First-principles data

[r2SCAN+rVV10] 1-dimethylamino-2-methyl-2-propanol adsorbed on α-cristobalite SiO2(101) with 4.9 single silanols per nm², coverage 0.61 per nm², intact: adsorbate net charge from Bader analysis = 0.14 e, change in vacuum level on adsorption = -0.85 eV
[r2SCAN+rVV10] Si(nPr)(OMe)3 adsorbed on TiN(111), with a full layer of O in the places of the next N, and H on one O in three, coverage 0.62 per nm², intact (remark: an idealized termination): shortest hydrogen bond donated by surface O-H groups, H···O distance = 1.75 angstrom, largest Si-O bond length change upon adsorption = 0.025 angstrom, largest C-O bond length change upon adsorption = 0.019 angstrom